Computed values

[DFT-r2SCAN] ordered PbS0.8Te0.2 (space group R-3m), +1% isotropic strain within the (11-20) plane: strain energy per atom = 1.709 meV atom⁻¹, average in-plane stress (tensile positive) = 0.958 GPa
[BEEF-vdW] tellurantimony (antimony telluride), shear strain of +2.4% between the [11-20] and [0001] directions: strain energy per atom = 0.889 meV atom⁻¹, stress in shear = 0.337 GPa
[DFT-PBEsol] Hf2ZrS6 (space group Cm), uniaxial strain ∥ [100]: +1%: strain energy per atom = 0.630 meV atom⁻¹, uniaxial stress (+ tensile, − compressive) = 0.933 GPa
[DFT-r2SCAN] monoclinic AlNbO4 (space group C2/m), +1% biaxial strain in the (001) plane: strain energy per atom = 2.870 meV atom⁻¹, average in-plane stress (tensile positive) = 3.845 GPa
[r2SCAN+D4] zircon-type lutetium phosphate (space group I4_1/amd), [001] axis strained by +3%, remaining dimensions unchanged: strain energy per atom = 11.85 meV atom⁻¹, uniaxial stress (+ tensile, − compressive) = 10.67 GPa
[PET-OMat-S+D3(BJ) (machine-learned potential)] SrLi2GeS2Se2 (space group C2), +2% isotropic strain within the (001) plane: strain energy per atom = 4.369 meV atom⁻¹, average in-plane stress (tensile positive) = 1.560 GPa
[DFT-r2SCAN] rhombohedral Ba2BiTaO6, -1% isotropic strain within the (10-10) plane: strain energy per atom = 1.347 meV atom⁻¹, average in-plane stress (tensile positive) = -1.714 GPa
[TM] NaIn2GaI4 (space group P2/m), uniaxial strain ∥ [001]: -1.5% (remark: doubtful: the differences between the cells may be largely numerical noise or rounding): strain energy per atom = 0.295 meV atom⁻¹, uniaxial stress (+ tensile, − compressive) = -0.220 GPa
[MACE-MPA-0 (machine-learned potential)] La6LuScO2 (space group Fm-3m), +0.5% isotropic strain within the (001) plane: strain energy per atom = 0.333 meV atom⁻¹, average in-plane stress (tensile positive) = 0.388 GPa
[DFT-r2SCAN] ordered Ge0.5Si0.5O2 (space group Cmmm), -1% isotropic strain within the (001) plane: strain energy per atom = 3.002 meV atom⁻¹, average in-plane stress (tensile positive) = -5.149 GPa
[PET-MAD-S 1.6 (machine-learned potential)] TiO2(B) (space group C2/m), -0.5% uniaxial strain along [010]: strain energy per atom = 0.208 meV atom⁻¹, uniaxial stress (+ tensile, − compressive) = -1.138 GPa
[DFT-PBEsol] Cd2Hg2ZnSe5 (space group Cm), -1.5% biaxial strain in the (001) plane: strain energy per atom = 2.349 meV atom⁻¹, average in-plane stress (tensile positive) = -0.926 GPa
[TPSS] Al3P2Sb (space group P3m1), -2.4% uniaxial strain along [11-20]: strain energy per atom = 4.762 meV atom⁻¹, uniaxial stress (+ tensile, − compressive) = -2.695 GPa
[DFT-r2SCAN] A-lanthanum oxide, shear strain of +5.4% between the [1-100] and [0001] directions: strain energy per atom = 9.797 meV atom⁻¹, stress in shear = 3.550 GPa
[rSCAN] GaBP2 (space group P-4m2), (110)-plane biaxial strain: +2.4%, cell clamped out of plane: strain energy per atom = 14.52 meV atom⁻¹, average in-plane stress (tensile positive) = 6.302 GPa
[DFT-PBEsol] RaS2 (space group C2/c), -0.8% isotropic strain within the (001) plane: strain energy per atom = 0.583 meV atom⁻¹, average in-plane stress (tensile positive) = -0.384 GPa
[DFT (LDA)] ordered Cd0.25Zn0.75Te (space group P-4m2), (001)-plane biaxial strain: +1.6%, cell clamped out of plane: strain energy per atom = 4.815 meV atom⁻¹, average in-plane stress (tensile positive) = 1.592 GPa
[PET-OMAD-S+D3(BJ) (machine-learned potential)] cubic mercury telluride (space group F-43m), uniaxial strain ∥ [111]: -1%: strain energy per atom = 0.420 meV atom⁻¹, uniaxial stress (+ tensile, − compressive) = -0.401 GPa
[SevenNet-l3i5 (machine-learned potential)] Rh3Sn (space group I4/mmm), -1% isotropic strain within the (100) plane: strain energy per atom = 1.349 meV atom⁻¹, average in-plane stress (tensile positive) = -1.430 GPa
[DFT-PBEsol] Ba2HgO2Br2 (space group C2/m), -1.2% uniaxial strain along [001]: strain energy per atom = 0.484 meV atom⁻¹, uniaxial stress (+ tensile, − compressive) = -0.505 GPa
[DFT-r2SCAN] ordered In0.5Al0.5P0.25As0.75 (space group P3m1), +1.2% isotropic strain within the (10-10) plane: strain energy per atom = 3.072 meV atom⁻¹, average in-plane stress (tensile positive) = 1.626 GPa
[DFT-r2SCAN] α-strontium metasilicate (space group C2/c), +3.6% isotropic strain within the (001) plane (remark: doubtful: two programs disagree under PBEsol): strain energy per atom = 12.26 meV atom⁻¹
[DFT (LDA)] ordered AlP0.4As0.6 (space group I-4m2), +1% isotropic strain within the (110) plane: strain energy per atom = 1.596 meV atom⁻¹, average in-plane stress (tensile positive) = 1.183 GPa
[PET-OMAD-S+D3(BJ) (machine-learned potential)] InGa3Te3S (space group P3m1), +2% biaxial strain in the (0001) plane, other dimensions held: strain energy per atom = 6.589 meV atom⁻¹, average in-plane stress (tensile positive) = 1.857 GPa
[DFT-PBEsol] magnesium cyanamide (space group R-3m), -2% isotropic strain within the (0001) plane: strain energy per atom = 5.282 meV atom⁻¹, average in-plane stress (tensile positive) = -3.815 GPa
[DFT-PBEsol] CdZn2In2O6 (space group R3m), +3% biaxial strain in the (11-20) plane (remark: doubtful: two programs disagree under PBEsol): strain energy per atom = 12.88 meV atom⁻¹
[DFT-r2SCAN] In2Ga4PAs5 (space group Pmm2), uniaxial strain ∥ [001]: -2.4%: strain energy per atom = 3.233 meV atom⁻¹, uniaxial stress (+ tensile, − compressive) = -1.740 GPa
[LAK] ordered Ge0.25Si0.75 (space group P3m1), +1.2% isotropic strain within the (0001) plane: strain energy per atom = 4.306 meV atom⁻¹, average in-plane stress (tensile positive) = 2.662 GPa
[r2SCAN+rVV10] Ag8SF6 (space group R-3), +0.5% isotropic strain within the (10-10) plane: strain energy per atom = 0.063 meV atom⁻¹, average in-plane stress (tensile positive) = 0.126 GPa
[DFT-PBEsol] Sr2AsBr (space group R-3m), (0001)-plane biaxial strain: +3.6%, cell clamped out of plane: strain energy per atom = 19.50 meV atom⁻¹, average in-plane stress (tensile positive) = 2.530 GPa
[DFT-r2SCAN] Ga2AlAs3 (space group P3m1), +1.2% biaxial strain in the (0001) plane: strain energy per atom = 3.526 meV atom⁻¹, average in-plane stress (tensile positive) = 2.020 GPa
[PET-OMat-S (machine-learned potential)] BeGeN2 (space group I-42d), +1.6% isotropic strain within the (001) plane: strain energy per atom = 4.968 meV atom⁻¹, average in-plane stress (tensile positive) = 5.198 GPa